DFT results

According to r²SCAN+rVV10, rhombohedral Rb3Y3HfSe8 (No. 166) has an EFG tensor eigenvalue Vzz for Hf of 0.59 ×10²¹ V/m², an EFG asymmetry (Hf) of 0.00, a Hf quadrupolar coupling magnitude of 48.5 MHz and a max. NQR freq. (Hf) of 10.4 MHz.
According to DFT (r2SCAN), NdB2C2 (P4/mbm) has an EFG tensor eigenvalue Vzz for B of 1.62 ×10²¹ V/m², an EFG asymmetry (B) of 0.24, a B quadrupolar coupling magnitude of 1.59 MHz, a max. NQR freq. (B) of 0.803 MHz, an EFG tensor eigenvalue Vzz for C of 2.11 ×10²¹ V/m² and an EFG asymmetry (C) of 0.16.
At the DFT (r2SCAN) level, orthorhombic KLuBeS3 (No. 63) shows an EFG tensor eigenvalue Vzz for K of -0.84 ×10²¹ V/m², an EFG asymmetry (K) of 0.22, a K quadrupolar coupling magnitude of 1.23 MHz, a max. NQR freq. (K) of 0.618 MHz, an EFG tensor eigenvalue Vzz for Lu of 11.8 ×10²¹ V/m² and an EFG asymmetry (Lu) of 0.09.
At the DFT (r2SCAN) level, Ta4Pt5Zn (P4/mmm) shows an EFG tensor eigenvalue Vzz for Zn of -0.02 ×10²¹ V/m².
According to DFT (r2SCAN), hexagonal Mg4Rh2GaSi (No. 187) has an EFG tensor eigenvalue Vzz for Ga of 12.1 ×10²¹ V/m², an EFG asymmetry (Ga) of 0.00, a Ga quadrupolar coupling magnitude of 50.0 MHz, a max. NQR freq. (Ga) of 25.0 MHz, an EFG tensor eigenvalue Vzz for Si of 6.36 ×10²¹ V/m² and an EFG asymmetry (Si) of 0.00.
According to DFT (r2SCAN), Ti6Al2O (Fm-3m) has an EFG tensor eigenvalue Vzz for Ti of -4.16 ×10²¹ V/m², an EFG asymmetry (Ti) of 0.00, a Ti quadrupolar coupling magnitude of 24.8 MHz, a max. NQR freq. (Ti) of 5.32 MHz, an EFG tensor eigenvalue Vzz for Al of 0.00 ×10²¹ V/m² and an EFG tensor eigenvalue Vzz for O of 0.00 ×10²¹ V/m².
At the DFT (r2SCAN) level, Sr2AgF6 (P-1) shows an EFG tensor eigenvalue Vzz for Ag of -15.6 ×10²¹ V/m², an EFG asymmetry (Ag) of 0.39, an EFG tensor eigenvalue Vzz for Sr of 3.33 ×10²¹ V/m², an EFG asymmetry (Sr) of 0.40, a Sr quadrupolar coupling magnitude of 24.5 MHz and a max. NQR freq. (Sr) of 4.04 MHz.
At the r²SCAN+rVV10 level, trigonal Cs2TeO3 (No. 150) shows an EFG tensor eigenvalue Vzz for Te of -37.5 ×10²¹ V/m², an EFG asymmetry (Te) of 0.00, an EFG tensor eigenvalue Vzz for O of 10.5 ×10²¹ V/m², an EFG asymmetry (O) of 0.13, an O quadrupolar coupling magnitude of 6.49 MHz and a max. NQR freq. (O) of 1.94 MHz.